DFT results

MgCu2-type Pd2Ba / r2SCAN / unscreened Drude plasma frequency ħω_p 2.00 eV / position of the lowest plasmon resonance 8.06 eV / onset of interband transitions 0.31 eV / α_s (opaque sample) 51 % / visible transmittance T_vis at a film thickness of 10 nm 23 % / mean ε2 over 800–2500 nm (interband only, no Drude term) 17
Y2InC (space group R-3m) / r2SCAN / color coordinate L* 73 / CIE 1976 a* coordinate -1 / b* coordinate in CIELAB colour space 5 / C*_ab 5